First-principles data

Crystal & Symmetry & Case & Functional & Remark & Result \\
\hline
ScNbC$_2$ & R$\bar{3}$m, No. 166 & (10$\bar{1}$4) face & r²SCAN+rVV10 & - & WF 4.28 eV \\
Sc$_{10}$In$_3$Te$_3$ & P$\bar{6}$2m, No. 189 & (0001) face & r2SCAN meta-GGA & on the Sc side of (0001), with the saddle 0.64 eV below the gas & dissociative adsorption barrier of gas-phase H$_2$O (r2SCAN) 0.00 eV \\
NiIn$_2$O$_4$ & Imma, No. 74 & (103) face & r2SCAN meta-GGA & - & surface formation energy 1.44 J m⁻² \\
GaNbO$_3$ & C2/m, No. 12 & - & r2SCAN meta-GGA & - & hole polaron level depth (ε$_{pol}$ − E$_{VBM}$) 1.86 eV; E$_{ST}$(h⁺) 1.03 eV \\
Ti$_2$CS & P6$_3$/mmc, No. 194 & (10$\bar{1}$2) face & r2SCAN meta-GGA & - & surface formation energy 2.11 J m⁻² \\
Zn$_3$WN$_4$ & Pmn2$_1$, No. 31 & - & r2SCAN meta-GGA & - & lowest antisite pair formation energy 4.58 eV \\
K$_2$Cu$_2$SnTe$_4$ & Fmm2, No. 42 & - & an optimally tuned hybrid (PBE-based) & - & tuned short-range exact-exchange mixing parameter 32.2 %; Wannier function spread (tuning orbital) 2.92 Å² \\
Zn$_2$InPN$_4$ & Pmn2$_1$, No. 31 & - & r2SCAN meta-GGA & - & total magnetic moment per atom 0.00 μ_B/atom \\
CoIr & Pmma, No. 51 & - & r2SCAN meta-GGA & - & total magnetic moment per atom 0.00 μ_B/atom \\
dinickel orthosilicate (Ni$_2$SiO$_4$) & Fd$\bar{3}$m, No. 227 & V$_{O}$ (q = 0) defect & r²SCAN+U & - & total magnetic moment change ΔM upon vacancy formation 0.00 μB \\
Nb$_5$GaSb$_2$ & I4/mcm, No. 140 & (110) face & r2SCAN meta-GGA & - & surface formation energy 1.69 J m⁻² \\
LiAgGa$_2$Te$_4$ & I$\bar{4}$, No. 82 & - & r²SCAN+rVV10 & - & B$_0$ 39 GPa \\